N12 gives Cu₂Pd₅Hf (I4/mmm, #139) a near-Fermi-level density of states (DOS, window half-width ≈ 0.2 eV) of 0.259 states/eV per atom.